DFT results

formula; symmetry; functional; v_t (polycrystal) [km/s]; θ_D from the mean sound velocity [K]
ordered YAl2.5In0.5; I4/mmm; r2SCAN meta-GGA; 3.865; 466.3
GaAl3As2Sb2; Pm; GGA-PBEsol; 2.784; 311.7
AlGa2N8Nb3; Pm; SevenNet-l3i5 (machine-learned potential); 2.603; 356.9
BiSb3Y4; Pm-3m; GGA-PBE; 2.343; 248.4
ordered Al0.25In0.75P; P-43m; PET-OMat-S (machine-learned potential); 2.874; 326.5
Ce3O8Zr; Pm-3m; GGA-PBEsol; 3.453; 495.8
ordered Hf2.5Zr0.5N2; Pm; PET-MAD-S 1.6 (machine-learned potential); 3.056; 419.0
SnSiGe2; P-4m2; DFT-LDA; 3.025; 347.2
CsCl-type CoFe; -; GGA-PBE; 3.273; 482.5
As3BiFe4V4; P-43m; SevenNet-l3i5 (machine-learned potential); 2.167; 295.2
Cd3ZnTe2S2; Cmm2; Stillinger-Weber (force field); 2.269; 249.0
Mo2Sn6W; C222; GGA-PBE; 2.635; 321.9